Computed values

At the DFT-PBE level, Hf incorporated on the Ta sublattice (Hf_Ta) (3-fold site) in TaNbN2 [P-6, No. 174] (1/9 substitution) shows a N(E) within ~0.4 eV of EF of 0.107 states/eV per atom. At the DFT-PBE level, Si3Ge [Cc] shows a N(E) within ~0.4 eV of EF of 0.132 states/eV per atom and an enthalpy of mixing ΔH_mix with respect to pure Ia-3 silicon and Ia-3 germanium of 16.89 meV per atom. According to DFT (LDA), HfSnS4 [C2/m] has a N(E) within ~0.4 eV of EF of 0.131 states/eV per atom. At the DFT-r2SCAN level, C substituting for N (next to 6 W) in W2MoN3 [P-6m2] (under +2% of biaxial strain in the (0001) plane, 1 in 12) shows a N(E) within ~0.4 eV of EF of 0.341 states/eV per atom. According to revPBE, tetra-auricupride (AuCu) has a N(E) within ~0.4 eV of EF of 0.286 states/eV per atom. According to SCAN, Hf6FeSb2 [P-62m, No. 189] has a N(E) within ~0.4 eV of EF of 0.755 states/eV per atom. According to PBE+D3(BJ), ZrSnS4 [P2/m, No. 10] has a N(E) within ~0.4 eV of EF of 0.107 states/eV per atom. According to DFT-PBEsol, Cu incorporated on the Co sublattice (Cu_Co) (next to 4 Fe and 8 Ni) in MnFe2Co4Ni5 [Pmmm, No. 47] (12.5% Cu-doped) has a N(E) within ~0.4 eV of EF of 1.040 states/eV per atom, a degree of spin polarisation around EF of -17.02 %, a total spin magnetic moment of the cell of 30.63 μB and a max. atomic spin moment ms of 2.709 μB. At the DFT-PBEsol level, W incorporated on the Ti sublattice (W_Ti) in hexagonal TiB2 (1/8 substitution) shows a N(E) within ~0.4 eV of EF of 0.202 states/eV per atom. According to DFT-PBEsol, a neutral N vacancy (V_N) (next to 1 Nb and 5 Ti) in Ti4NbN5 [C2/m, No. 12] (30 atoms per supercell) has a N(E) within ~0.4 eV of EF of 0.427 states/eV per atom. According to DFT-PBEsol, Hf incorporated on the Ti sublattice (Hf_Ti) in Heusler TiNi2In (25% Hf-doped) has a N(E) within ~0.4 eV of EF of 0.748 states/eV per atom. At the DFT-PBEsol level, Sn incorporated on the Al sublattice (Sn_Al) (site 2 of 6) in Ru4IrCu3Al6 [Amm2, No. 38] (16.7% Sn-doped) shows a N(E) within ~0.4 eV of EF of 0.534 states/eV per atom. According to DFT-PBEsol, W [Im-3m] has a N(E) within ~0.4 eV of EF of 0.458 states/eV per atom, a Voigt–Reuss–Hill shear modulus of 143.7 GPa, a polycrystalline Young's modulus (Hill) of 375.7 GPa, an elastic modulus C11 of 533.4 GPa, an elastic modulus C12 of 219.8 GPa and an elastic modulus C44 of 135.6 GPa. In the lab, it shows a shear modulus of 150 GPa (approximate), a Young's modulus of 415 GPa (bcc), a C11 of 523.3 GPa (single crystal, 298 K), a C12 of 205 GPa (cubic, single crystal, 298 K, adiabatic) and a C44 of 160.8 GPa (bcc, 298 K). According to DFT-PBE, a substitutional Hf atom (Hf_Ti) in Ti [Fm-3m, No. 225] (1/27 substitution) has a N(E) within ~0.4 eV of EF of 1.696 states/eV per atom. At the rVV10 level, TaWO4 [P-6m2, No. 187] (remark: doubtful) shows a N(E) within ~0.4 eV of EF of 0.344 states/eV per atom. At the SCAN level, a neutral C vacancy in rock-salt HfC [Fm-3m] (32-atom cell) shows a N(E) within ~0.4 eV of EF of 0.166 states/eV per atom. At the GFN1-xTB (tight binding) level, a neutral C vacancy (V_C) (next to 1 Ge and 3 Si) in Ge3Si2C [Cm, No. 8] (36 atoms per supercell) shows a N(E) within ~0.4 eV of EF of 0.189 states/eV per atom. According to DFT-PBEsol, S incorporated on the C sublattice (S_C) (next to 2 Mo, 1 V and 3 W) in V2W2MoC3N2 [Cm, No. 8] (16.7% S-doped) has a N(E) within ~0.4 eV of EF of 0.242 states/eV per atom. At the DFT-PBEsol level, a neutral Au vacancy (V_Au) (site 1 of 4) in Au3Ag [R-3m, No. 166] (32 atoms per supercell) (remark: doubtful) shows a N(E) within ~0.4 eV of EF of 0.354 states/eV per atom. According to optB88-vdW, Hf incorporated on the Ta sublattice (Hf_Ta) in θ-TaN [P-6m2, No. 187] (1/18 substitution) (remark: doubtful) has a N(E) within ~0.4 eV of EF of 0.140 states/eV per atom. According to DFT-PBEsol, neutral vanadium on the Ta site in TaV4Mo [F-43m, No. 216] (24 atoms per supercell) has a N(E) within ~0.4 eV of EF of 0.702 states/eV per atom. At the DFT-PBEsol level, Ba2FeNbO6 [P4/mmm, No. 123] (remark: not the ground state) shows a N(E) within ~0.4 eV of EF of 0.233 states/eV per atom, a degree of spin polarisation around EF of -36.78 %, a Voigt–Reuss–Hill shear modulus of 87.56 GPa, a polycrystalline Young's modulus (Hill) of 216.0 GPa, an elastic modulus C11 of 305.9 GPa and an elastic modulus C12 of 87.02 GPa. According to DFT-PBE, a neutral Te vacancy (V_Te) in PtTe2 [P-3m1, No. 164] (27 atoms per supercell) (remark: doubtful) has a N(E) within ~0.4 eV of EF of 0.413 states/eV per atom. According to GFN1-xTB (tight binding), Ge7C [P3m1, No. 156] has a N(E) within ~0.4 eV of EF of 0.160 states/eV per atom. According to DFT-PBE, A15 Nb3Ge (remark: doubtful) has a N(E) within ~0.4 eV of EF of 1.043 states/eV per atom. At the DFT-PBEsol level, Ga incorporated on the Si sublattice (Ga_Si) in CaAl2Si2 [P-3m1, No. 164] (8.33% Ga-doped) shows a N(E) within ~0.4 eV of EF of 0.192 states/eV per atom. According to DFT-r2SCAN, TiIn [Imma, No. 74] has a N(E) within ~0.4 eV of EF of 0.737 states/eV per atom. According to DFT-PBEsol, Zn incorporated on the Al sublattice (Zn_Al) in Ag6AlBi [Pmm2, No. 25] (1/4 substitution) has a N(E) within ~0.4 eV of EF of 0.273 states/eV per atom. At the DFT-PBE level, a 2D sheet of TaSe2 (remark: doubtful) shows a N(E) within ~0.4 eV of EF of 0.643 states/eV per atom. According to PBE+D3, InSn3 [Fm-3m, No. 225] (remark: doubtful) has a N(E) within ~0.4 eV of EF of 0.570 states/eV per atom. At the rSCAN level, a neutral Al vacancy (V_Al) in Ru3RhAl4 [Im-3m, No. 229] (32 atoms per supercell) shows a N(E) within ~0.4 eV of EF of 0.700 states/eV per atom. At the DFT-PBEsol level, CdCuAl4O8 [F-43m, No. 216] (remark: doubtful: the average over energy may be far from the value at the Fermi level itself, and can even change the other way) shows a N(E) within ~0.4 eV of EF of 0.244 states/eV per atom and a degree of spin polarisation around EF of -74.70 %.